First-principles data

Compound  Case  Functional  Remark  ²⁹Si Fermi contact term [MHz]  Anisotropic part b of the silicon-29 hyperfine interaction (where A∥ = a + 2b) [MHz]
zinc-blende silicon carbide  Be_Si, 3C polytype, charge -1, spin 1/2, about C3v symmetry, nucleus: Si with 4 C at 1.86 to 1.90 Å, 1.86 Å from the atom with the most spin, mean of 3 alike  r²SCAN on HSE06 geometries  the isotropic part lacks core polarization  25.3  0.65